cubic BaTiO3 (Pm-3m), +3% biaxial strain in the (001) plane by GGA-PBEsol => electron effective mass 0.61 m_e [measured: BaTiO3 (P4mm): electron mass 6.5 m_e (n-type)]
cesium potassium chloride (CsK₃Cl₄) (R-3m, #166) by PBE+D3(BJ) => electron effective mass 0.44 m_e
Ca2SrTi3O9 (Amm2) by GGA-PBEsol => electron effective mass 0.65 m_e
Cu4In3GaO8 (P2/m), +3% uniaxial strain along [100] by GGA-PBEsol => electron effective mass 0.48 m_e
silver lithium tantalum oxide (AgLiTa₂O₆) (Cmmm, #65), at 4 GPa by GGA-PBE => electron effective mass 0.42 m_e
lead zirconium tin oxide (Pb₂ZrSnO₆) (P4mm, #99) by GGA-PBEsol => electron effective mass 0.34 m_e
GeC₃O₈ (C2, #5) by SCAN => electron effective mass 0.88 m_e
β-Si₃N₄, at 3 GPa by GGA-PBEsol => electron effective mass 0.49 m_e [measured: Si3N4 (amorphous): electron mass 0.5 m_e (film, approximate value)]
lanthanum lutetium aluminum oxide (LaLuAl₂O₆) (P-3m1, #164) by GGA-PBE => electron effective mass 0.39 m_e
RbLuAsI (R3m, #160) by GGA-PBEsol => electron effective mass 0.70 m_e
yttrium gallium nitride (Y₇GaN₈) (P-6m2, #187) by GGA-PBEsol => electron effective mass 0.47 m_e
Y₂GeSnO₇ (Cm, #8) by GGA-PBE => electron effective mass 0.46 m_e
ScN (P63/mmc), -0.75% biaxial strain in the (0001) plane by DFT-LDA (remark: doubtful: the gap is so narrow that the bands may be inverted) => electron effective mass 0.31 m_e
beryllium zinc sulfide (BeZnS₂) (R3m, #160) by GGA-PBEsol => electron effective mass 0.40 m_e
scandium tantalum oxide (Sc₃TaO₇) (C222₁, #20), +0.8% biaxial strain in the (010) plane by mBJ => electron effective mass 1.80 m_e
Ba3ZrSn2O9 (Cmmm), on the lattice of Ba3ZrTi2O9 by GGA-PBEsol => electron effective mass 0.34 m_e
HfPtS4 (P2/m), -1.5% uniaxial strain along [001] by PBE+D3(BJ) => electron effective mass 0.45 m_e
Li₂NbAsO₆ (R-3, #148), on the lattice of Li2NbSbO6 by GGA-PBE => electron effective mass 0.64 m_e
In₈Te₄Se₃S (P3m1, #156) by r²SCAN+D3(BJ) => electron effective mass 0.11 m_e
Ge₂S₃Se, two-dimensional crystal by GLLB-SC (remark: doubtful) => electron effective mass 0.29 m_e
Mo3WTe8 (Imm2), +1% biaxial strain in the (010) plane by r²SCAN+rVV10 (remark: doubtful) => electron effective mass 0.76 m_e
magnesium tin cadmium oxide (MgSn₃Cd₂O₆) (P4mm, #99), at 3 GPa by optB88-vdW => electron effective mass 1.36 m_e
BaSrHfSnO₆ (Pmmm, #47), -0.8% uniaxial strain along [010] by GGA-PBEsol => electron effective mass 0.35 m_e
magnesium cadmium sulfide (MgCd₃S₄) (Pm, #6) by r²SCAN => electron effective mass 0.20 m_e